Computed values

We ran SOGGA on HfTi$_2$Al$_4$ (I4/mmm, tetragonal) and found that its D(E) averaged from about 0.2 eV below to about 0.2 eV above E$_F$ is 0.719 states/eV per atom.
We ran mBEEF on a neutral Sr vacancy in Sr2CoNbO6 (Fm-3m) (40-atom cell, from the pure elements) (remark: doubtful: it includes the strain energy of another functional's geometry) and found that its defect formation energy is 12.7 eV.